With PBE+U, we obtain for LiCoMnO4 (space group Imma) a magnetic moment of 0.00 μB per atom. With HSE06, we obtain for LiSi2N3 (space group Pna2_1) a magnetic moment of 0.00 μB per atom. With r²SCAN, we obtain for TaPt2Zn (space group P4/mmm) a magnetic moment of 0.00 μB per atom. Calculations on ZrSbSe2 (space group P-3m1) with r2SCAN+rVV10 yield a magnetic moment of 0.00 μB per atom. Calculations on NaGdCuI5 (space group P-1) with r²SCAN yield a magnetic moment of 0.88 μB per atom. With r²SCAN, we obtain for LiBeBi (space group F-43m) a magnetic moment of 0.00 μB per atom. Calculations on tetragonal LaOCl (space group P4/nmm) with GGA-PBE yield a magnetic moment of 0.00 μB per atom. With r²SCAN, we obtain for Mn5CoGa2 (space group P-4m2) a magnetic moment of 0.20 μB per atom. Calculations on La4Ag6O4Se5 (space group I4/mmm) with GGA-PBE yield a magnetic moment of 0.00 μB per atom. Calculations on BeCN2 (space group Fdd2) with r²SCAN yield a magnetic moment of 0.00 μB per atom. Calculations on TlBiO2 (space group C2/c) with GGA-PBE yield a magnetic moment of 0.00 μB per atom. Calculations on AuCu3-type YIn3 (space group Pm-3m) with GGA-PBE yield a magnetic moment of 0.00 μB per atom. Calculations on Mn12F23 (space group Imm2) with r2SCAN+U+rVV10 yield a magnetic moment of 0.26 μB per atom. Calculations on Sr2PdH4 (space group R3m) with r2SCAN+rVV10 yield a magnetic moment of 0.00 μB per atom. Calculations on LuCo4Au (space group F-43m) with r²SCAN yield a magnetic moment of 1.08 μB per atom. Calculations on ZrTa2ReOs2 (space group Pmma) with r²SCAN yield a magnetic moment of 0.00 μB per atom. Calculations on PdSiS3 (space group C2/m) with optB86b-vdW yield a magnetic moment of 0.00 μB per atom. Calculations on Li2ZnSiO4 (space group I-42m) with r2SCAN+U yield a magnetic moment of 0.00 μB per atom. With GGA-PBE, we obtain for Cs2AcBr5 (space group Cmcm) a magnetic moment of 0.00 μB per atom. With GGA-PBE, we obtain for Z phase (CrTaN) a magnetic moment of 0.00 μB per atom. Calculations on Rb4Co3FeO8 (space group P4mm) with r2SCAN+U yield a magnetic moment of 0.06 μB per atom. With r2SCAN+rVV10, we obtain for TlPdBr3 (space group R-3c) a magnetic moment of 0.00 μB per atom. Calculations on Pb2Fe3O6Br (space group P-1) with r2SCAN+U yield a magnetic moment of 0.00 μB per atom. Calculations on LiSrP (space group P-6m2) with LAK yield a magnetic moment of 0.00 μB per atom.